Simulation summary

With r2SCAN+rVV10, we obtain for SiH2I2 on the bare GaAs(110) surface (molecular adsorption, coverage 0.74 nm⁻²) (remark: at best metastable, as a reacted form is lower in r2SCAN+rVV10) a shortest I-Ga bond length between adsorbate and surface of 3.14 angstrom, a maximum adsorption-induced I–Si bond length change of 0.024 angstrom and a maximum adsorption-induced Si–H bond length change of -0.002 angstrom.